Y3ScGeBiSe2 (Pm) by r2SCAN+SOC => volume 25.5 Å³ per atom
Hf7Mn2 (C2/m) by PET-OMat-S (machine-learned potential) => volume 19.5 Å³ per atom
ordered TiCo2Ga0.5Al0.5 (P4/mmm), P4/mmm-type order, 100% pairs of dissimilar atoms by r2SCAN meta-GGA => volume 12.2 Å³ per atom
Ru3Ir4Co (Amm2), -1.5% uniaxial strain along [100] by r2SCAN meta-GGA => volume 13.5 Å³ per atom
ZrFePb2O6 (Fm-3m) by r2SCAN meta-GGA => volume 12.6 Å³ per atom
GaB5P6 (P3m1), +1.5% biaxial strain in the (10-10) plane by r2SCAN meta-GGA => volume 13.2 Å³ per atom
In3NP2 (P3m1), (0001)-plane biaxial strain: +1.6% by revTPSS => volume 22.8 Å³ per atom
ordered In0.2Al0.8P0.8Sb0.2 (R3m), (0001)-plane biaxial strain: +1% by PET-OMAD-S (machine-learned potential) => volume 23.3 Å³ per atom
PtNi2Ge4 (R-3m), -1.2% biaxial strain in the (0001) plane by optPBE-vdW => volume 15.8 Å³ per atom
GdCsTe2 (P63/mmc) by SOGGA => volume 37.9 Å³ per atom
VTi3S3Se5 (P3m1), uniaxially strained by +3% along [1-100] by rev-vdW-DF2 => volume 20.6 Å³ per atom
ZrTiGeSi3 (C2), +2.4% uniaxial strain along [001] by DFT (PBEsol) => volume 15.7 Å³ per atom